WPd2Ag (space group P4/mmm), +1.5% biaxial strain in the (001) plane; DFT-HSE06; volume 16 Å³/atom